Computed values

Formula; Space group; Theory; CBM effective mass [m_0]
NaMgHBr₂; Pmmm; DFT (PBEsol); 0.36